Computed values

[r²SCAN] SiGe [P-6m2]: calculated density = 3.925 g/cm^3, average nearest-neighbor distance ⟨d_NN⟩ = 2.380 Å, a-axis lattice constant = 3.905 Å, lattice constant c = 6.452 Å, minimum nearest-neighbour distance for Si = 2.365 Å
[MS0] Ti2Ga3B [Imm2] (remark: doubtful: it includes the strain energy of another functional's geometry): ΔE_mix vs. P6/mmm TiB2 and P6/mmm TiGa2 = 326.5 meV per atom
[HISS] Cd3ZnS4 [Amm2]: calculated E_gap = 2.73 eV
[r²SCAN] lithium orthovanadate [I-42m]: ΔH_f = -2.54 eV/atom
[PBEsol] Sc3GeS2 [P-3m1]: minimum optical phonon frequency ω_min at the Γ point (imaginary modes negative) = 131.7 1/cm, e-ph resistivity at 300 K (I ∥ ab) = 39.11 micro-ohm cm, phonon-limited electrical resistivity ρ_c at 300 K = 47.16 micro-ohm cm, λ_ep = 0.413, electron MFP at 300 K = 4.652 nm
[vdW-DF-cx] AgBrCl [P21/m]: volume = 25.2 Å³ per atom
[r²SCAN+rVV10] Hf3Zr2SSe9 [P3m1] (remark: without LO-TO splitting): maximum zone-center phonon frequency (no LO-TO splitting) = 303 1/cm
[r²SCAN+rVV10] VWSe3Te [P3m1]: volume = 21.8 Å³ per atom